Within PBE0, rhombohedral Cs2CdSeSO6 (R3m) is found to have a calculated E_gap of 5.59 eV. Within HSE06@PBE, rhombohedral InGa2AlO6 (R3) is found to have a calculated E_gap of 4.38 eV. orthorhombic Mn2InB2 (Cmmm) was studied in LDA, where its calculated E_gap equals 0.00 eV. orthorhombic Pb5S2Se3 (Immm) (P = 0.5 GPa) was studied in WC, where its calculated E_gap equals 0.30 eV.